{"formula": "Bi hopping along Si³⁺-O-Si⁴⁺ at a Si(110)/SiO2 interface, model C (across 5: Si-O-Si 132°)", "xc": "HSE06", "energy difference for the hop (final minus initial) [eV]": 0.0741, "migration barrier [eV]": 0.676}
{"formula": "Ga for Ge in the film (site 3, with 4 Ti and 2 Si as neighbours) at a contact of amorphous Ti0.33(Si,Ge)0.67 on Si0.5Ge0.5, sample 3", "xc": "r2SCAN", "added volume ΔV from the dopant [Å3]": 0.450, "residual ΔE after dopant removal [eV]": 0.00088, "absolute residual ΔV after dopant removal [Å3]": 0.052}
{"formula": "Si hopping along NH(for O)-Si⁴⁺-NH(for O) at a Si(001)/SiO2 interface, model A (around 19: Si-O-Si 144° and 155°)", "xc": "PET-MAD (a learned potential)", "formation energy referenced to the atom in crystalline Si [eV]": 3.02, "energy difference for the hop (final minus initial) [eV]": 0.664}
{"formula": "Sb substituting for Ge in the film of an amorphous Ti0.33(Si,Ge)0.67 contact on Si0.5Ge0.5 (site 3, 2 Ti and 3 Ge neighbors, sample 1)", "xc": "PET-MAD (a learned potential, unrelaxed)", "ΔE_seg (bulk reference) [eV]": -0.866}
{"formula": "Ru (10-15) GB (form 2) + tight-site vacancy (2× cell)", "xc": "LDA (CP2K, on a learned potential's structure)", "area-specific resistance (ASR) [fΩ m²]": 0.6817}
{"formula": "interfacial B diffusing along the Se-Si(IV)-O pathway at SiO2/Si(001) with one O replaced by Se (model B, around site no. 27, θ(Si-O-Si) = 153° and 144°)", "xc": "HSE06 (VASP, on relaxed structures)", "energy difference for the hop (final minus initial) [eV]": 1.33, "migration barrier [eV]": 2.91}
{"formula": "Σ27(552) GB in Mo", "xc": "PET-MAD (a learned potential)", "GB energy [J m⁻²]": 1.98, "GB excess volume [Å]": 0.240}
{"formula": "O2 on the (111) face of iridium with 3/8 of a monolayer of O adatoms at sites neighboring the pair", "xc": "the mean of r²SCAN and BEEF-vdW", "O2 dissociation barrier [eV]": 0.25, "dissociative adsorption energy of O2 [eV]": -1.69, "work function of the surface without the incoming O2 [eV]": 6.06}
{"formula": "B hopping along Si⁰-Ge(for Si¹⁺)-O at a Si(110)/SiO2 interface, model A (entry 77: Si-Si 2.39 Å, Si-O-Si 164°)", "xc": "HSE06 (CP2K, on relaxed structures)", "energy difference for the hop (final minus initial) [eV]": -1.48, "migration barrier [eV]": 0}
{"formula": "Pb hopping along O-Si⁴⁺-O at a Si(001)/SiO2 interface, model A (around 1: Si-O-Si 118° and 132°)", "xc": "PET-MAD (a learned potential)", "formation energy referenced to the atom in crystalline Si [eV]": 2.94, "energy difference for the hop (final minus initial) [eV]": -0.147}
{"formula": "(11-22) grain boundary in ruthenium with sulfur occupying interstitial position 2", "xc": "r2SCAN", "mean segregation energy ΔE_seg per point defect [eV]": 0.0604, "GB energy [J m⁻²]": 0.825, "GB excess volume [Å]": 0.867, "area-specific resistance (ASR) [fΩ m²]": 0.7565}
{"formula": "B for Si in plane 4 (site 4, with 4 Si as neighbours) at a contact of amorphous Ti0.50Si0.50 on Si, sample 14", "xc": "HSE06 + SOC", "ΔE_seg (bulk reference) [eV]": -0.811, "electron barrier height shift [eV]": 0.580}